* C12H10CoN4O6V2 in P-1: r2SCAN+rVV10 elastic constant (C24) -6.5 GPa, elastic constant (C25) 2.3 GPa, elastic constant (C26) 2.2 GPa, elastic constant (C34) -22.2 GPa, elastic constant (C35) 35.5 GPa, elastic constant (C36) -8.5 GPa